a learned potential, quasi-harmonic to first order, on a structure that the potential relaxed and DFT didn't gives K2Te (Pnma) an αL (directional avg., 300 K, ML potential) of 33.9 ×10⁻⁶ K⁻¹, a Grüneisen parameter γ at room temperature (MLIP) of 1.48, a thermal pressure coefficient αK_T at room temperature (MLIP) of 1.52 MPa/K, an a-axis CTE at room temperature (MLIP) of 34.7 ×10⁻⁶ K⁻¹, a MLIP-predicted axial thermal expansion coefficient αb at room temperature of 50.8 ×10⁻⁶ K⁻¹ and a thermal expansion coefficient along the c axis at room temperature from a machine-learned potential of 16.1 ×10⁻⁶ K⁻¹.